According to DFT (LDA), Pca2₁ HfO₂ with 6.25% Al on cation sites, compensated by vacancies on 1.56% of O sites ((001) film, +2% epitaxial strain, one Hf₃₀Al₂O₆₃ SQS supercell) (remark: not checked against measurements) has a mean static permittivity (at fixed strain) of 24.2, a static permittivity normal to the film (at fixed strain) of 25.4, a mean optical permittivity of 5.04, a static permittivity along the long axis a (at fixed strain) of 20.2, a static permittivity along b (at fixed strain) of 26.9 and a static permittivity along the polar axis c (at fixed strain) of 25.4.
At the one-shot HSE06 on r²SCAN+rVV10 orbitals and geometries level, an unsupported (001) nanosheet comprising 6 cationic layers of orthorhombic Pca21-HfO₂ (polar axis c, with 1 × (O²⁻ added on the positive face and O²⁻ taken off on the negative face) per 26 Å² cell, faces named by its polarization as cut) (remark: not checked against measurements; the film left that phase as it relaxed, and what it became depends on the search; the k-mesh can miss a band edge) shows an ionisation energy (polarization's positive face) of 8.19 eV, an ionisation energy (polarization's negative face) of 8.19 eV, an electron affinity (polarization's positive face) of 2.76 eV, an electron affinity (polarization's negative face) of 2.76 eV and a theoretical band gap (counting any surface states) of 5.4 eV.